Computed values

Gd2InLa (space group P4/mmm) / r2SCAN (remark: not the ground state; without LO-TO splitting) / top zone-centre optical mode 116 1/cm
CaF6Si (space group Fm-3m) / HSE06 / lowest optical-branch frequency at the BZ center (negative for an imaginary mode) 15.05 1/cm
Ba3CdMg2O6 (space group C2) / r2SCAN / formation enthalpy -2.54 eV/atom
F3O4SbSn3 (space group R3) / WC / directionally averaged hole effective mass (harmonic mean) 1.770 m0
Se3Ta2 (space group P2_1/m), -3% biaxial strain in the (010) plane, other dimensions held / r2SCAN / density of states within about 0.2 eV of the Fermi energy 0.363 states/eV per atom / elastic strain energy 23.75 meV atom⁻¹ / half-trace of the in-plane stress tensor (compression negative) -6.941 GPa
NaAgTl2S2Se2 (space group C2) / r2SCAN0 / theoretical band gap Eg 1.71 eV
Sc3InN4 (space group Pmmm), -1.2% biaxial strain in the (010) plane / r2SCAN / lattice constant a 3.186 angstrom / b 4.596 angstrom / lattice parameter c 6.340 angstrom / density 5.468 g/cc / average nearest-neighbour interatomic distance 2.235 angstrom / shortest bond length from Sc to its first coordination sphere 2.204 angstrom
Mg2CdZn2S5 (space group I-4m2), +1.5% biaxial strain in the (001) plane / r2SCAN / lowest optical-branch frequency at the BZ center (negative for an imaginary mode) 50.51 1/cm / average high-frequency dielectric constant 4.703 / static refractive index n(0) averaged over directions 2.169 / birefringence (ne − no) -0.036
NbNi2 (space group Cmcm), +1.6% biaxial strain in the (001) plane / PBEsol / density of states within about 0.2 eV of the Fermi energy 0.950 states/eV per atom / half-trace of the in-plane stress tensor (compression negative) 3.698 GPa
La2Zr2O5S2 (space group I4/mmm), at 6 GPa / PET-MAD-S 1.6 (machine-learned potential) / lowest optical-branch frequency at the BZ center (negative for an imaginary mode) 48.24 1/cm
Pd2PtSn (space group P4/mmm), -1.5% biaxial strain in the (001) plane / PBEsol / mean carrier speed at the Fermi energy 2.522 10⁵ m/s / elastic strain energy 6.189 meV atom⁻¹ / half-trace of the in-plane stress tensor (compression negative) -4.218 GPa
Al2LiNbO6 (space group R3) / r2SCAN+D3(BJ)-ATM / theoretical min. direct gap 4.024 eV